Calculated properties

Compound  System  Method  Remark  Result
amorphous In-Ga-Zn-O (In:Ga:Zn = 1:1:2)  Zn atom (neighbours O at 1.89, 1.95 and 1.95 Å; H at 1.61 Å; nearest metal In at 2.88 Å; 1.61 Å from the defect) at an O vacancy holding one H (charge -1; as H on metal; the missing O was bonded to 1 In, 1 Ga and 2 Zn; nearest metals In at 1.6 Å, Ga at 1.6 Å, Zn at 2.5 Å, Ga at 2.9 Å and Zn at 2.9 Å)  r2SCAN ΔSCF  not checked against measurements; a learned potential made the glass; metals trap two of the electrons, and in HSE06 such forms are almost never as stable as charge +1; without the cell's charged background, about 0.2 eV higher per unit of positive charge  core-level Zn 2p binding-energy shift (relative to its element's mean in the defect-free film) -0.50 eV
H2O2 adsorbed on aminated monoclinic HfO2(001), with 3.8 bridging NH2 and 3.8 bridging OH per nm²  molecularly adsorbed at 0.95 per nm²  ωB97M-V//r2SCAN+rVV10  not checked against measurements; the surface is metastable, as it has a lower form  adsorption energy (negative if bound) -1.03 eV